Computed values

At the DFT-HSE06 level, CaMgAl2O5 (space group Cm) shows a lowest photon energy hν with α ≥ 10 μm⁻¹ of 6.775 eV, an optical reflectivity at a wavelength of 589 nm of 7.737 %, a n(589 nm) of 1.771, an optical extinction coefficient at a wavelength of 589 nm of 0.000, a n(193 nm) of 2.043 and an optical extinction coefficient at a wavelength of 193 nm of 0.122. At the DFT-PBEsol level, La2Ni2SnSiAs2 (space group P4mm) shows an atomic volume of 20.8 Å³ per atom. According to DFT-HSE06, Y2Se3 (space group Ia-3) has a theoretical band gap E_g of 2.72 eV. According to DFT-r2SCAN, Fe2Co2Al3Si (space group P4/mmm) (ordered P4/mmm structure with 17% unlike-atom pairs) (remark: doubtful: it includes the strain energy of another functional's geometry) has a ΔE relative to the P4/mmm ordered structure (8% unlike pairs) of 29.72 meV atom⁻¹.